r2SCAN meta-GGA run on FePt5Bi (space group P4/mmm) finished: net magnetization = 0.00 Bohr magnetons per atom